DFT results

- tetragonal Pb₃ZrTi₂O₉ (space group No. 99), (001) plane strained biaxially by +3%: hybrid DFT (HSE06) calculated band gap 2.99 eV